Calculated properties

We ran HSEsol on tetragonal Ag₄Mg₈Ga₃SbSe₁₆ [P-4m2, no. 115] and found that its volume is 25.7 Å³/atom.